Computed values

Compound; Symmetry; Case; Functional; Remark; Result
ordered HgSe₀.₂Te₀.₈; Cm; Hg-site Au (site 5 of 5), 1 in 15; BEEF-vdW; doubtful: it includes the strain energy of another functional's geometry; substitution energy 0.31 eV
BaZn₂AlSn(100) slab; I4mm; 6.9 Å film; r²SCAN+D3(BJ)+SOC; -; theoretical electronic band gap 0.00 eV
YScRhPt; P4mm; (110) surface, 11.7 Å film; DFT-r2SCAN; doubtful; DOS near EF (about ±0.2 eV) 0.509 states/eV per atom
ordered CdSe₀.₅Te₀.₅; P3m1; Te-site I, 1 in 9; PBEsol+D3(BJ); -; theoretical highest occupied to lowest unoccupied eigenvalue gap 0.000 eV
Bi2O2ClBr; -; neutral Br-on-Cl antisite in a sheet, under -2% of biaxial strain in its plane, 24-atom cell; DFT-PBEsol; -; ionisation energy 7.10 eV
BaAl₂S₂Se₂; Cccm; S-site O, 1 in 8; DFT-PBEsol; -; substitution energy -2.03 eV
PbSnSSe; R3m; -; DFT-HSE06; -; theoretical minimum direct band gap 0.417 eV
Pt₃S₂Se₄; -; Se-site Cl (site 1 of 2) in a sheet, 1 in 12; DFT-r2SCAN; doubtful; E_vac − EF 5.02 eV
SrMn2Sb2; P-3m1; Te substituting for Sb, 1 in 12; r²SCAN+rVV10; doubtful; "M_tot per cell 0.332 μB; largest local spin magnetic moment μ_spin 4.396 μB"
Mg₂Cd₂S₃Se; P4/mmm; -; DFT-r2SCAN; -; "GH 44.14 GPa; E_Hill 111.6 GPa; second-order elastic constant C11 138.3 GPa; second-order elastic constant C12 48.45 GPa; second-order elastic constant C13 49.42 GPa; second-order elastic constant C33 138.7 GPa"
CoAuIn₃(112̄0) slab; P3m1; 6.7 Å film; DFT-HSE06; -; theoretical electronic band gap 0.00 eV
Mg3Ir2ZnSi2; P3m1; -; DFT-PBEsol; -; DOS near EF (about ±0.4 eV) 0.251 states/eV per atom
davemaoite (calcium metasilicate); Pm3̄m; Ca-site Co, 25% Co; DFT-HSE06; -; M_tot per cell 3 μB
La₂Ir₃NiP₄; P4̄m2; neutral P on the Ni site, 40-atom cell; DFT-r2SCAN; -; DOS near EF (about ±0.4 eV) 0.397 states/eV per atom
CoPtNi₂; P4/mmm; -; DFT-PBEsol; -; "DOS near EF (about ±0.4 eV) 1.346 states/eV per atom; spin polarisation in the vicinity of the Fermi level -60.52 %; GH 113.0 GPa; E_Hill 292.7 GPa; second-order elastic constant C11 340.3 GPa; second-order elastic constant C12 183.2 GPa"
In₇GaSe₄S₄; P1; Se-site Te (site 1 of 4), 1 in 8; r²SCAN+D4; -; "theoretical max. energy gap near EF 1.053 eV; theoretical highest occupied to lowest unoccupied eigenvalue gap 1.053 eV"